{"formula": "wurtzite zinc oxide", "case": "Si_Zn–Ag_Zn center, charge +2, spin 1/2, about C1 symmetry, nucleus: O with 3 Zn at 1.93 to 2.02 Å and 1 Ag at 2.09 Å, 2.09 Å from the atom with the most spin", "xc": "r2SCAN on HSE06 geometries", "remark": "in a test radical the isotropic part was over 25% off the all-electron value", "isotropic ¹⁷O hyperfine coupling a [MHz]": -20.4, "axial ¹⁷O hyperfine coupling b (A∥ = a + 2b) [MHz]": -19.6}
{"formula": "clean Ru(0001) surface", "case": "band of the symmetric Ru-Al stretch of Al bonded to three Ru (one mode per cell) at the reacting site after the step AlMe2* → AlMe* + Me* (earlier: AlMe3 monomer dissociates at its bond to Me), 1.0 nm² cell", "xc": "PBEsol", "remark": "such values missed their lab check in r2SCAN+rVV10; one Me had left the Al atom beforehand, which the equation doesn't show; the product may have lower forms", "harmonic wavenumber [cm-1]": 336}
{"formula": "chlorine-passivated Si(100)-2×1 surface with one chlorine atom on each dimer atom", "case": "etch step (*Si)2(*SiCl)SiCl → the surface without it + SiCl2(g) (SiCl2 leaving, with its neighbour's Cl; doped with As; As in place of a subsurface Si, two bonds from the site), 1.18 nm² cell", "xc": "RPBE//r2SCAN+rVV10", "remark": "r2SCAN+rVV10 missed its lab check on desorption; a state is metallic, and so sensitive to the k-mesh; for the first to leave a perfect terrace; for very heavy doping, and the dopant's effect is uncertain by about 0.1 eV", "reaction energy (to the separated products) [eV]": 3.39}
{"formula": "aluminum arsenide (AlAs)", "sg": "F-43m", "case": "Zn interstitial at the As-core 90° Shockley partial dislocation, Burgers vector 1/6⟨112⟩, line along ⟨110⟩, glide plane (111), core structure: glide set, with the double-period reconstruction, one defect per 16.1 Å of line", "xc": "r2SCAN", "distance from Zn to its nearest atom (at the core, charge -2) [Å]": 2.37, "Löwdin charge of Zn (at the core, charge -2) [e]": 1.27, "distance of its best site from the core's centre (charge -2) [Å]": 5.4, "excess Voronoi volume of its best site in the clean core (charge -2) [%]": 1.8}
{"formula": "a-InGaZnO (In:Ga:Zn = 2:3:1)", "case": "O atom (bonded to 2 In and 2 Ga at 1.87 to 2.18 Å), defect-free, quenched sample 4", "xc": "HSE06 on r2SCAN geometries", "remark": "such values missed their lab check; a learned potential made the glass", "quadrupole coupling C_Q of ¹⁷O [MHz]": 2.20}
{"formula": "parallel-oriented bilayer of GaSe-type InS sliding with AbbA BccB as the initial and AbbA CaaC as the final stacking", "case": "sites lettered from the bottom, anions in capitals", "xc": "rev-vdW-DF2", "remark": "not checked against measurements", "lattice constant (fixed at the lone layer's) [Å]": 3.880, "change in the electrostatic potential step (vacuum above minus below) [mV]": -19.2, "switchable 2D polarization (half the magnitude of the change in the vertical dipole per area) [pC/m]": 0.085, "peak interlayer shear stress [MPa]": 343, "2D elastic constant C11 of one layer [N/m]": 59.4, "2D elastic constant C12 of one layer [N/m]": 16.8}
{"formula": "tantalum trialuminide (Al3Ta)", "sg": "I4/mmm", "case": "antisite–interstitial pair (Ta_Al + Al_i), lowest such form found, D022 structure", "xc": "PBEsol + dilute-defect thermodynamics", "remark": "not checked against measurements", "effective (Arrhenius) formation energy at 300 °C (stoichiometric crystal) [eV]": 5.27, "effective (Arrhenius) formation energy at 300 °C (0.2 at.% excess Ta) [eV]": 4.30}
{"formula": "reconstructed clean β-Si3N4(0001)", "case": "one impact of a neutral 50 eV Ar atom, incident along the normal, on a line that passes 0.67 Å from N 0.5 Å below the top and 1.64 Å from Si 0.9 Å below the top, slab at 0 K, depths below the host's highest atom, negative above it", "xc": "r2SCAN molecular dynamics", "remark": "one trajectory, not a mean", "kinetic energy of the slab (at 0.8 fs) [eV]": 0.00, "kinetic energy of the slab (at 5 fs) [eV]": 0.00, "kinetic energy of the slab (at 9.2 fs) [eV]": 0.05, "kinetic energy of the slab (at 13.6 fs) [eV]": 1.46, "kinetic energy of the slab (at 18.7 fs) [eV]": 5.40, "kinetic energy of the slab (at 24.7 fs) [eV]": 10.43}
{"formula": "SnF4(001) slab", "case": "reaction Sn* + 4 F* + 2 HI(g) → Sn vacancy + SnF2I2(g) + 2 HF(g) at a top Sn atom (originally bonded to 6 F), 1.65 nm² cell", "xc": "RPBE//r2SCAN+rVV10", "remark": "r2SCAN+rVV10 missed its lab check on which materials etch", "overall reaction energy per atom removed [eV]": 0.12}
{"formula": "otherwise adsorbate-free GaSb(110) surface", "case": "reaction SiH3* → SiH2* + H* (decomposition of an adsorbed fragment; the group's H moves to a surface Ga atom that is two bonds from its site, and its Si atom bonds to a surface Sb atom that is bonded to its site) at two bonded surface atoms (Ga-SiH3 and Sb-H), 1.58 nm² cell", "xc": "r2SCAN+rVV10", "length of the new H-Ga bond in the product [Å]": 1.56, "length of the new Si-Sb bond in the product [Å]": 2.62}
{"formula": "CH2CO adsorbed on the Ir (100) facet", "xc": "detailed balance with unit sticking on r2SCAN+rVV10//rev-vdW-DF2", "remark": "the same calculation in rev-vdW-DF2 missed its lab check on binding energies", "log10 of the desorption rate constant in s⁻¹ (200 °C)": -10.0, "log10 of the desorption rate constant in s⁻¹ (300 °C)": -5.1, "log10 of the desorption rate constant in s⁻¹ (400 °C)": -1.6}
{"formula": "bare Rh(111) surface", "case": "ordered monolayer of the sulfonic acid C6H6O3S (R-SO3H → RSO3* + ½ H2, R = phenyl), 4.02 molecules per nm², 2 per cell", "xc": "BEEF-vdW on rev-vdW-DF2 geometries", "remark": "this kind of calculation missed its lab check; such changes were mostly too negative", "change in work function on coating [eV]": -2.44}
{"formula": "tantalum diboride (TaB2)", "sg": "P6/mmm", "case": "interstitial Ru (Ru_i) diffusion", "xc": "optB86b-vdW on r2SCAN geometries", "remark": "not checked against measurements", "migration barrier (within the (001) plane) [eV]": 3.79, "upper bound on the migration barrier (in all three dimensions) [eV]": 3.99, "solution energy at the highest saddle (against bulk Ru) [eV]": 10.00, "energy of the true interstitial above the lowest form, where it takes a host atom's site [eV]": 3.61, "migration barrier as a true interstitial, never resting on a host atom's site [eV]": 0.19}
{"formula": "ClF3 adsorbed on aminated monoclinic HfO2(001), with 3.8 bridging NH2 and 3.8 bridging OH per nm²", "case": "coverage 0.95 per nm², reacted: split into FCl (unbound) and 2 × F (on Hf), 2 Cl-F bonds opened", "xc": "rev-vdW-DF2//r2SCAN+rVV10", "remark": "not checked against measurements; the surface is metastable, as it has a lower form; other products may be lower", "reactive adsorption energy from the gas (negative if exothermic) [eV]": -3.29}
{"formula": "ordered Mg0.75Cd0.25Te", "sg": "P-43m", "case": "C_Mg, an ordered alloy", "xc": "DD-RSH-CAM", "remark": "spin-orbit coupling matters here, and is left out", "transition level above valence band (+2/+1) [eV]": 0.95, "transition level below conduction band (+2/+1) [eV]": 2.41, "transition level above valence band (+1/0) [eV]": 1.35, "transition level below conduction band (+1/0) [eV]": 2.01, "transition level above valence band (0/-1) [eV]": 2.39, "transition level below conduction band (0/-1) [eV]": 0.97}
{"formula": "HCO* → CH* + O* on Al/Cu-terminated η2-CuAl(001) (axes b < c < a)", "xc": "harmonic transition-state theory on r2SCAN+rVV10//rev-vdW-DF2", "remark": "the same calculation in rev-vdW-DF2 missed its lab check on barriers", "log10 of the forward rate constant in s⁻¹ (200 °C)": 5.9, "log10 of the forward rate constant in s⁻¹ (300 °C)": 7.1, "log10 of the forward rate constant in s⁻¹ (400 °C)": 7.9, "log10 of the backward rate constant in s⁻¹ (300 °C, per site at unit coverages)": -1.8}